DFT results

| compound | space group | theory | density of states within about 0.2 eV of the Fermi energy [states/eV per atom] |
|---|---|---|---|
| Nb3W2Mo | P2/m, no. 10 | r²SCAN+SOC | 0.618 |